Zr$_2$B [R-3m] was studied in r²SCAN, where its bulk modulus B equals 125 GPa.
ordered Mg$_{0.5}$Hg$_{0.5}$Ag [I-4m2] was studied in r²SCAN, where its bulk modulus B equals 80 GPa.
Within r²SCAN+U, LiFeMoO4Cl [P21/m] is found to have a bulk modulus B of 58 GPa.
BaW2O4(PO4)2 [P21/c] was studied in r²SCAN, where its bulk modulus B equals 67 GPa.
Within r²SCAN+rVV10, HfGeTe3 [Pnma] is found to have a bulk modulus B of 22 GPa.
Within r²SCAN, Y2Ti2O5S2 [I4/mmm] is found to have a bulk modulus B of 142 GPa.
Within r²SCAN, ScLuN$_2$ [R-3m] is found to have a bulk modulus B of 198 GPa.
Within r²SCAN, fergusonite lutetium orthoniobate [C2/c] is found to have a bulk modulus B of 162 GPa.